[rev-vdW-DF2] OH-terminated α-Al2O3(0001) with 15.3 bridging OH nm⁻², band of the Al-O stretch of OH bonded to two Al (2 modes per cell) at the reacting site after the step O-SiMe3* + ZnEt2 → O-ZnEt* + SiMe3Et (earlier: SiMe3(NMe2) binds at O-H and loses NMe2 as HNMe2), cell covering 1.4 square nanometres (remark: not checked against measurements; the product may have lower forms; less sure, as it couples to atoms that were held): infrared intensity (per cell, field normal to the surface) = 36 km/mol
[HSE06 + transition-state theory with a kT/h prefactor] dangling orbital on arsenic coordinated by two Ga and one Al in the vicinity of the interface that Al2O3 forms with the As-terminated (001) surface of GaAs, 1.0 Å into the GaAs from interface 2, the lower As-terminated (001) face of GaAs against Al2O3, total charge 0, reaction: As-H + H2O → As-OH + H2 (remark: one path at one site in one model; more than one step, with one saddle converged; not checked against measurements): log10 of the zero-point-corrected forward rate per second (at 125 °C) = -20.8, log10 of the zero-point-corrected forward rate per second (at 400 °C) = -6.8, log10 of the zero-point-corrected reverse rate per second (at 125 °C) = -23.4, log10 of the zero-point-corrected reverse rate per second (at 400 °C) = -8.3
[rev-vdW-DF2] decomposition of adsorbed CH3CH(CH2)CH3 to adsorbed CH3C(CH2)CH3 and adsorbed H on aluminum-terminated Al3Ta(110) with 17.2 preadsorbed aluminum atoms per square nanometer, 1.4 nm² of surface per periodic cell (remark: not checked against measurements; the surface itself rearranges): reaction energy (each species adsorbed separately) = 0.38 eV
[r2SCAN+rVV10] vitreous GeS2, reaction Ge-S + H2 → Ge-H + H-S of one molecule with one Ge-S bond, for one representative 2.26 Å Ge–S bond, attacked Ge coordinated by 4 S, leaving S by 2 Ge, Ge–S–Ge angle 82° (remark: a learned potential made the glass): zero-point correction to the energy of the molecule beside the bond before it reacts (relative to the free gas and the empty glass) = 0.08 eV, zero-point correction to the transition-state energy (relative to the free gas and the empty glass) = 0.08 eV, zero-point correction to the reaction energy (from the free gas and the empty glass) = 0.16 eV
[r2SCAN] amorphous mixed oxide of indium, gallium and zinc in the atomic proportions 2:3:1, O atom (bonded to 2 In, 1 Ga and 1 Zn; to 1 In, 1 Ga and 1 Zn without the defect; 3.08 Å from the defect) at an O vacancy holding one H (charge +1; as H on metal; the missing O was bonded to 1 In, 1 Ga and 2 Zn; nearest metals Zn at 1.9 Å, Zn at 2.0 Å, Ga at 2.1 Å, In at 2.4 Å and In at 3.3 Å) (remark: not checked against measurements; a learned potential made the glass; without the cell's charged background, about 0.2 eV higher per unit of positive charge; with the core hole its sign may differ): initial-state O 1s binding-energy shift (relative to its element's mean in the defect-free film) = -0.25 eV, initial-state O 1s binding-energy shift (relative to the same atom without the defect) = 0.07 eV
[r2SCAN+rVV10] bare NiSi(010), in the setting Pnma, whose b is the shortest axis, N atom (bonded to 2 C and Zr, and to Si of the surface; one of 2 alike) of intact adsorbed ZrCp(NMe2)3, coverage 0.44 per nm² (remark: the thin slab distorts; the surface is metastable, as it has a lower form; partly dissociated, with a bond stretched by over 18%): shortest bond length N-C = 1.47 Å, longest bond length N-C = 1.48 Å, bond length N-Zr = 2.62 Å, bond length N-Si (to the surface) = 1.84 Å, height above the adsorbate-free surface's top heavy atom = 1.9 Å
[r2SCAN] P-4m2 phase of GaAlAs2 with beryllium substituted for 6.25% of its gallium atoms (6.8×10²⁰ dopants per cm³), ordered alloy, neutral dopants in a periodic supercell, undoped r2SCAN lattice parameters, without SOC (remark: the same calculation in HSE06 missed its lab check): rise of the absorption edge = 0.285 eV, optical effective mass of the holes = 0.489 m_e, unscreened plasma energy = 1.39 eV
[r2SCAN+rVV10] SiO2 (amorphous, surface OH: 4.1 nm⁻²), gain peak (mostly the umbrella of CH3 bonded to Si) in the infrared difference spectrum (after less before, reacting groups only, field normal to the surface, 20 cm-1 line width) of the step O-H* + SiMe3(OEt) → O-SiMe2(OEt)* + CH4, cell covering 1.5 square nanometres (remark: such values missed their lab check in r2SCAN+rVV10; one small patch, and a learned potential made the glass; the product may have lower forms): harmonic wavenumber = 1283 cm-1
[DD-PBE0 on r2SCAN geometries] excess Mo atom in BPSG with B:P:Si = 3:2:14, charge q = 0, average of all cells (remark: not checked against measurements; the glass is a bond-switching model; an electronic state is unsure; a lower path may be missing): barrier to migrate 10 Å from its lowest site = 4.12 eV
[r2SCAN+rVV10] clean 2×1-reconstructed Si(001) surface, gain peak (mostly the O-H stretch of OH bonded to Si) in the infrared difference spectrum (after less before, reacting groups only, field normal to the surface, 20 cm-1 line width) of the step H2O(g) → OH* + H* (at the two atoms of one dimer (bare Si and bare Ge)), cell covering 2.4 square nanometres (remark: the product may have lower forms): harmonic wavenumber = 3795 cm-1
[r2SCAN+rVV10] isolated Cr adatom on Pt(111) (remark: this method missed its lab check on barriers): hopping diffusion barrier in the easiest direction = 0.148 eV
[PBE0-D3(BJ)/SMD//B3LYP-D4 with no outer waters] the aqueous conversion of [Al(C6H15NO3)(H2O)5]³⁺ (octahedral, singlet, ligand bound by 1 alcohol O, protonated at alcohol O ×2 and amine N) to [Al(C6H16NO3)(OH)(H2O)4]³⁺ (octahedral, singlet, ligand bound by 1 alcohol OH, protonated at alcohol O ×2, amine N and coordinated alcohol O), balanced by liquid water; ligand, in any protonation state: triethanolamine (remark: not checked against measurements): standard Gibbs energy change at 25 °C = 6.6 kJ/mol